First-principles data

Calculations on an O atom (bonded to 2 In, 1 Ga and 1 Zn at 1.86 to 2.30 Å) in a-InGaZnO4 (cooling rate 3 K/ps) (defect-free, quenched sample 7) with r2SCAN with semicore states (remark: such values missed their lab check; a learned potential made the glass) yield a C_Q (e²qQ/h) of ¹⁷O of -2.14 MHz.

With r2SCAN, we obtain for an O atom (bonded to 1 In and 2 Ga; 3.12 Å from the defect) at interstitial H (charge +1; as a hydroxyl; nearest metals Ga at 2.4 Å, In at 2.6 Å, In at 2.7 Å, In at 3.0 Å and Ga at 3.3 Å) in amorphous oxide with a metal composition of In:Ga:Zn = 2:2:1 (remark: such values missed their lab check; a learned potential made the glass; includes a lasting rearrangement of the glass) a C_Q (e²qQ/h) of ¹⁷O of 5.41 MHz and an EFG asymmetry parameter η of 0.08.

With r2SCAN, we obtain for an O atom (bonded to 1 In, 2 Ga and 1 Zn; to 1 In and 2 Ga without the defect; 3.51 Å from the defect) at interstitial H (charge -1; as a hydroxyl; nearest metals Ga at 2.4 Å, Ga at 2.5 Å, In at 2.6 Å, Ga at 2.7 Å and In at 2.9 Å) in amorphous In-Ga-Zn oxide (In:Ga:Zn = 1:4:1) (remark: such values missed their lab check; a learned potential made the glass; metals trap two of the electrons, and in HSE06 such forms are almost never as stable as charge +1; includes a lasting rearrangement of the glass) a C_Q (e²qQ/h) of ¹⁷O of 3.45 MHz and an EFG asymmetry parameter η of 0.47.

With LAK on r2SCAN geometries, we obtain for an O atom (bonded to 2 In and 2 Ga; to 1 In and 3 Ga without the defect; 3.93 Å from the defect) at interstitial H (charge +1; as a hydroxyl; nearest metals Ga at 2.3 Å, Zn at 2.4 Å, Ga at 2.8 Å, In at 3.1 Å and Zn at 3.2 Å) in amorphous oxide with a metal composition of In:Ga:Zn = 4:2:3 (remark: such values missed their lab check; a learned potential made the glass) a C_Q (e²qQ/h) of ¹⁷O of -2.86 MHz.

Calculations on an O atom (bonded to 2 In and 2 Zn; 3.20 Å from the defect) at an O vacancy (charge +2; the missing O was bonded to 1 In and 3 Zn; nearest metals Zn at 2.0 Å, In at 2.3 Å, Zn at 2.4 Å, Zn at 2.5 Å and In at 3.6 Å) in amorphous oxide with a metal composition of In:Ga:Zn = 5:1:6 with r2SCAN (remark: such values missed their lab check; a learned potential made the glass) yield a C_Q (e²qQ/h) of ¹⁷O of -1.40 MHz and an EFG asymmetry parameter η of 0.80.

Calculations on an O atom (bonded to 1 In and 2 Ga; 2.74 Å from the defect) at an O vacancy holding two H (charge +2; as one H on metal and a hydroxyl; the missing O was bonded to 2 In and 1 Ga; nearest metals Ga at 1.8 Å, In at 2.2 Å, In at 2.4 Å, Ga at 3.4 Å and Zn at 3.5 Å) in amorphous oxide with a metal composition of In:Ga:Zn = 3:1:2 with r2SCAN (remark: such values missed their lab check; a learned potential made the glass) yield a C_Q (e²qQ/h) of ¹⁷O of 4.43 MHz and an EFG asymmetry parameter η of 0.25.

With LAK on r2SCAN geometries, we obtain for an O atom (bonded to 1 In and 2 Ga; to 1 In, 2 Ga and 1 Zn without the defect; 2.48 Å from the defect) at an O vacancy (charge 0; the missing O was bonded to 2 In and 1 Ga; nearest metals In at 2.2 Å, In at 2.3 Å, Ga at 2.9 Å, In at 3.0 Å and Zn at 3.4 Å) in amorphous oxide with a metal composition of In:Ga:Zn = 2:3:1 (remark: such values missed their lab check; a learned potential made the glass; it may ionize in a larger cell) a C_Q (e²qQ/h) of ¹⁷O of 3.09 MHz.

With HSE06 on r2SCAN geometries, we obtain for an O atom (bonded to 4 In; 3.79 Å from the defect) at an O vacancy holding one H (charge +1; as H on metal; the missing O was bonded to 3 In; nearest metals In at 2.0 Å, In at 2.3 Å, In at 2.4 Å, In at 3.1 Å and In at 3.6 Å) in amorphous oxide with a metal composition of In:Ga:Zn = 10:1:1 (remark: such values missed their lab check; a learned potential made the glass) a C_Q (e²qQ/h) of ¹⁷O of -3.09 MHz.

With LAK on r2SCAN geometries, we obtain for an O atom (neighbours Ga at 1.84 Å (which has 4 O), Ga at 1.88 Å (5 O), Ga at 1.95 Å (3 O); 3.14 Å from the defect) at an O vacancy holding one H (charge -1; as H on metal; the missing O was bonded to 3 Ga; nearest metals Ga at 1.6 Å, Ga at 1.6 Å, Ga at 2.1 Å, Ga at 3.3 Å and Ga at 3.4 Å) in glassy Ga2O3 (remark: such values missed their lab check; a learned potential made the glass; metals trap two of the electrons, and in HSE06 such forms are almost never as stable as charge +1) a C_Q (e²qQ/h) of ¹⁷O of 5.31 MHz and an EFG asymmetry parameter η of 0.54.

With HSE06 on r2SCAN geometries, we obtain for an O atom (bonded to 1 Ga and 3 Zn at 1.90 to 2.09 Å) in amorphous oxide with a metal composition of In:Ga:Zn = 1:1:2 (defect-free, quenched sample 3) (remark: such values missed their lab check; a learned potential made the glass) a C_Q (e²qQ/h) of ¹⁷O of -4.29 MHz.

Calculations on an O atom (of a hydroxyl; neighbours Ga at 1.98 Å (which has 3 O), In at 2.28 Å (5 O), In at 2.30 Å (6 O); H at 1.009 Å; 1.01 Å from the defect) at interstitial H (charge -1; as a hydroxyl; nearest metals Ga at 2.4 Å, In at 2.7 Å, In at 2.8 Å, In at 2.8 Å and In at 3.2 Å) in amorphous In-Ga oxide (In:Ga = 2:1) with LAK on r2SCAN geometries (remark: such values missed their lab check; a learned potential made the glass; it may ionize in a larger cell; metals trap two of the electrons, and in HSE06 such forms are almost never as stable as charge +1; the sign means little, as η is near 1) yield a C_Q (e²qQ/h) of ¹⁷O of 4.25 MHz and an EFG asymmetry parameter η of 0.95.

With LAK on r2SCAN geometries, we obtain for an O atom (of a hydroxyl; neighbours Zn at 1.92 Å (which has 4 O), Zn at 2.07 Å (4 O), Zn at 2.09 Å (4 O); H at 0.997 Å; 1.0 Å from the defect) at interstitial H (charge +1; as a hydroxyl; nearest metals Zn at 2.3 Å, Zn at 2.4 Å, Zn at 2.5 Å, Zn at 2.7 Å and Zn at 3.0 Å) in amorphous Ga-Zn oxide (Ga:Zn = 1:5) (remark: such values missed their lab check; a learned potential made the glass) a C_Q (e²qQ/h) of ¹⁷O of -4.70 MHz and an EFG asymmetry parameter η of 0.68.

With HSE06 on r2SCAN geometries, we obtain for an O atom (bonded to 3 Ga; 3.64 Å from the defect) at interstitial H (charge -1; as a hydroxyl; nearest metals Ga at 2.4 Å, Ga at 2.4 Å, Ga at 2.6 Å, In at 2.9 Å and In at 3.1 Å) in amorphous InGaO_x (In/Ga = 1/1) (remark: such values missed their lab check; a learned potential made the glass; it may ionize in a larger cell; metals trap two of the electrons, and in HSE06 such forms are almost never as stable as charge +1; includes a lasting rearrangement of the glass) a C_Q (e²qQ/h) of ¹⁷O of 6.15 MHz.

Calculations on an O atom (bonded to 2 In, 1 Ga and 1 Zn at 1.87 to 2.35 Å) in amorphous In-Ga-Zn oxide (In:Ga:Zn = 2:1:2) (defect-free, quenched sample 4) with LAK on r2SCAN geometries (remark: such values missed their lab check; a learned potential made the glass) yield a C_Q (e²qQ/h) of ¹⁷O of -3.29 MHz.

Calculations on an O atom (bonded to 4 In; 3.08 Å from the defect) at interstitial H (charge -1; as H on metal; nearest metals In at 1.9 Å, In at 1.9 Å, Zn at 2.8 Å, Zn at 2.9 Å and In at 3.1 Å) in amorphous In-Zn oxide (In:Zn = 5:1) with HSE06 on r2SCAN geometries (remark: such values missed their lab check; a learned potential made the glass; usually not the lowest form at this charge; includes a lasting rearrangement of the glass) yield a C_Q (e²qQ/h) of ¹⁷O of 3.06 MHz.

Calculations on an O atom (bonded to 4 In; 3.12 Å from the defect) at interstitial H (charge +1; as a hydroxyl; nearest metals Ga at 2.3 Å, In at 2.6 Å, In at 2.8 Å, In at 3.0 Å and In at 3.0 Å) in amorphous In-Ga oxide (In:Ga = 3:1) with LAK on r2SCAN geometries (remark: such values missed their lab check; a learned potential made the glass) yield a C_Q (e²qQ/h) of ¹⁷O of 2.97 MHz.